Formula  Space group  Method  Result
MgPdSr  Pnma  r²SCAN  mean Bader charge (Sr) 1.27 e; mean Bader charge (Mg) 1.23 e; mean Bader charge (Pd) -2.49 e
CrFe<sub>4</sub>Mo  F-43m  r²SCAN  mean Bader charge (Mo) 0.27 e; mean Bader charge (Cr) 0.60 e; mean Bader charge (Fe) -0.22 e
CaNi<sub>2</sub>Zn<sub>2</sub>  I4/mmm  r²SCAN  mean Bader charge (Ca) 1.40 e; mean Bader charge (Ni) -0.54 e; mean Bader charge (Zn) -0.15 e
CsNaNpTe<sub>3</sub>  P2<sub>1</sub>/m  r²SCAN+rVV10  mean Bader charge (Cs) 0.79 e; mean Bader charge (Na) 0.80 e; mean Bader charge (Np) 1.71 e; mean Bader charge (Te) -1.10 e
Ca5In2Sb6  Pbam  r²SCAN+rVV10  mean Bader charge (Ca) 1.41 e; mean Bader charge (In) 0.31 e; mean Bader charge (Sb) -1.28 e
Cs<sub>3</sub>Te<sub>18</sub>Tm<sub>11</sub>  C2/m  r²SCAN+rVV10  mean Bader charge (Cs) 0.80 e; mean Bader charge (Tm) 1.79 e; mean Bader charge (Te) -1.22 e
CsZnUS3  Cmcm  r²SCAN+rVV10  mean Bader charge (Cs) 0.82 e; mean Bader charge (Zn) 0.85 e; mean Bader charge (U) 1.91 e; mean Bader charge (S) -1.19 e
Ba3Gd2MoO9  C2/c  r²SCAN  mean Bader charge (Ba) 1.58 e; mean Bader charge (Gd) 2.09 e; mean Bader charge (Mo) 2.87 e; mean Bader charge (O) -1.31 e
Ag<sub>11</sub>Ba<sub>3</sub>  Immm  r²SCAN  mean Bader charge (Ba) 1.27 e; mean Bader charge (Ag) -0.35 e
Ce<sub>2</sub>Ni<sub>12</sub>P<sub>7</sub>  P-6  r²SCAN  mean Bader charge (Ce) 1.51 e; mean Bader charge (Ni) 0.11 e; mean Bader charge (P) -0.63 e
BaMn<sub>2</sub>O<sub>11</sub>Ru<sub>4</sub>  C2/c  r²SCAN+U  mean Bader charge (Ba) 1.62 e; mean Bader charge (Mn) 1.68 e; mean Bader charge (Ru) 1.75 e; mean Bader charge (O) -1.09 e
Pd5AgGe2  Immm  r²SCAN  mean Bader charge (Pd) -0.21 e; mean Bader charge (Ag) 0.07 e; mean Bader charge (Ge) 0.50 e
Al<sub>2</sub>InY<sub>2</sub>  P4/mbm  r²SCAN  mean Bader charge (Y) 1.47 e; mean Bader charge (In) -1.21 e; mean Bader charge (Al) -0.87 e
C<sub>7</sub>H<sub>14</sub>O<sub>6</sub>P<sub>2</sub>  C2/c  r²SCAN+rVV10  mean Bader charge (C) 0.01 e; mean Bader charge (H) 0.09 e; mean Bader charge (P) 3.63 e; mean Bader charge (O) -1.43 e
C<sub>2</sub>H<sub>8</sub>Br<sub>3</sub>CdN  P2<sub>1</sub>/c  r²SCAN+rVV10  mean Bader charge (N) -1.10 e; mean Bader charge (H) 0.17 e; mean Bader charge (Cd) 1.08 e; mean Bader charge (C) 0.25 e; mean Bader charge (Br) -0.62 e
Fe<sub>4</sub>N<sub>12</sub>OP<sub>6</sub>  I-43m  r²SCAN  mean Bader charge (Fe) 1.35 e; mean Bader charge (P) 3.64 e; mean Bader charge (O) -1.37 e; mean Bader charge (N) -2.15 e
MnPSe<sub>3</sub> (manganese phosphorus triselenide)  C2/m  r²SCAN+rVV10  mean Bader charge (Mn) 1.16 e; mean Bader charge (P) 0.42 e; mean Bader charge (Se) -0.53 e
Al<sub>2</sub>Au<sub>8</sub>Mg  P-1  r²SCAN  mean Bader charge (Mg) 1.65 e; mean Bader charge (Au) -0.71 e; mean Bader charge (Al) 2.02 e
Ca2Zn3Bi4  Cmce  r²SCAN+rVV10  mean Bader charge (Ca) 1.40 e; mean Bader charge (Zn) 0.14 e; mean Bader charge (Bi) -0.80 e
AcAgF<sub>4</sub>  P4/mmm  r²SCAN  mean Bader charge (Ag) 0.81 e; mean Bader charge (Ac) 2.48 e; mean Bader charge (F) -0.82 e
EuF<sub>8</sub>Na<sub>2</sub>Sr  I-4m2  r²SCAN  mean Bader charge (Na) 0.92 e; mean Bader charge (Sr) 1.72 e; mean Bader charge (Eu) 2.46 e; mean Bader charge (F) -0.75 e
Al<sub>5</sub>CaPd<sub>2</sub>  Immm  r²SCAN  mean Bader charge (Ca) 1.41 e; mean Bader charge (Pd) -3.54 e; mean Bader charge (Al) 1.13 e
P<sub>3</sub>Ta<sub>5</sub>  Pnma  r²SCAN  mean Bader charge (Ta) 0.97 e; mean Bader charge (P) -1.62 e
CsH<sub>5</sub>O<sub>8</sub>P<sub>2</sub>  P2<sub>1</sub>/c  r²SCAN  mean Bader charge (Cs) 0.94 e; mean Bader charge (H) 0.67 e; mean Bader charge (P) 3.88 e; mean Bader charge (O) -1.51 e
TlPbI<sub>3</sub> (thallium lead iodide)  Cmcm  r²SCAN+rVV10  mean Bader charge (Tl) 0.63 e; mean Bader charge (Pb) 1.01 e; mean Bader charge (I) -0.55 e
Mn3Ni12Ga  P4/mmm  r²SCAN  mean Bader charge (Mn) 0.68 e; mean Bader charge (Ni) -0.21 e; mean Bader charge (Ga) 0.44 e
Si<sub>6</sub>Ti<sub>2</sub>V  C222  r²SCAN  mean Bader charge (Ti) 1.25 e; mean Bader charge (V) 0.91 e; mean Bader charge (Si) -0.57 e
Sc2Zn3Ga3  Pmmm  r²SCAN  mean Bader charge (Sc) 1.43 e; mean Bader charge (Zn) -0.35 e; mean Bader charge (Ga) -0.60 e
KBrF<sub>6</sub> (potassium hexafluorobromate)  R-3m  r²SCAN  mean Bader charge (K) 0.93 e; mean Bader charge (Br) 2.42 e; mean Bader charge (F) -0.56 e
Ag<sub>2</sub>W<sub>2</sub>O<sub>7</sub> (silver ditungstate)  P-1  r²SCAN  mean Bader charge (Ag) 0.74 e; mean Bader charge (W) 3.05 e; mean Bader charge (O) -1.08 e
AlPd<sub>6</sub>Sn<sub>2</sub>  P-62m  r²SCAN  mean Bader charge (Pd) -0.56 e; mean Bader charge (Al) 1.94 e; mean Bader charge (Sn) 0.70 e
In<sub>8</sub>La<sub>2</sub>Ni  P4/mmm  r²SCAN  mean Bader charge (La) 1.22 e; mean Bader charge (Ni) -0.50 e; mean Bader charge (In) -0.24 e